Task: estimate the DD-r2SCAN + one-dimensional multiphonon theory with HSE06 coupling result for Ta replacing Hf in m-HfO2 (spin magnetic moments of 1 and 2 μB in charge states 0 and -1, respectively) (remark: from an extrapolated curve; such values missed their lab check badly, and real capture can be far faster).
Answer: σn (direct multiphonon, 300 K, q = 0) 4.6e-15 cm²

Task: estimate the r2SCAN + one-dimensional multiphonon theory with HSE06 coupling result for interstitial O in β-Si3N4 (spin magnetic moments of 1 and 0 μB in charge states -1 and -2, respectively) (remark: one charge is never the lowest (negative U); the carrier changes its orbital on the way; one vibration describes it poorly; depends on where the coupling is taken; such values missed their lab check badly, and real capture can be far faster).
Answer: σn (direct multiphonon, 300 K, q = -1) 1.7e-22 cm²

Task: estimate the r2SCAN + one-dimensional multiphonon theory with HSE06 coupling result for a vacancy–H defect pair (V_{O}–H_{i}) in InGaZnO4 (space group P2/m) (cation-ordered structure, O site coordinated by 3 In + 1 Zn, average distance 2.12 Å, total magnetic moment 1 μB for q = +2 and 0 μB for q = +1, metastable configuration for q = +1) (remark: one charge is never the lowest (negative U); the pair isn't bound at some charges; one vibration describes it poorly; from an extrapolated curve; such values missed their lab check badly, and real capture can be far faster).
Answer: direct MPE hole capture cross section at 300 K (initial charge +1) 3.4e-20 cm²